## RhGe (space group Pnma)
r²SCAN results
dω/dP of the highest-frequency Γ-point mode: 2.63 cm⁻¹ per GPa
mode Grüneisen parameter γ_i for the highest zone-centre optical mode: 1.60
pressure slope dν/dP of the highest-wavenumber Raman band: 2.72 cm⁻¹ per GPa
lowest Grüneisen coefficient of Brillouin-zone-centre vibrations with frequencies exceeding 50 cm⁻¹: 0.77
bulk modulus B under hydrostatic conditions: 156 GPa
highest zone-centre vibrational wavenumber excluding the longitudinal-optical (LO) shift: 257 cm-1